DFT results

ordered In$_{0.8}$Al$_{0.2}$As [R3m] by DFT-HSE06 → calculated band gap 0.68 eV
Heusler AlNi$_2$Ta, on the lattice of TaNi2Ga by DFT-PBEsol → calculated band gap 0.00 eV [experimental value: unstrained AlNi2Ta (Heusler, Fm-3m): band gap 0 eV (a metal, no gap)]
Hg$_2$CdMgSe$_4$ [I-42m], +1.6% uniaxial strain along [100], other dimensions held by evGW0@r²SCAN → calculated band gap 0.92 eV
ordered Ta$_{0.5}$Nb$_{0.5}$Mo [F-43m] by rMS-RPBEl → calculated band gap 0.00 eV